Computed values

clean (111) surface of copper, surface Cu atom (bonded to 9 Cu, and to N of the adsorbate; 0.1 Å above the adsorbate-free surface's top heavy atom) beside reacted N2O (split into N2 (on Cu) and O (on Cu)), coverage = 1.14/nm2 by r²SCAN+rVV10 (remark: other products may be lower) → lower end of the Cu–Cu bond-length range 2.50 Å, maximum Cu–Cu bond length 2.59 Å, copper–nitrogen bond distance to the adsorbate 2.00 Å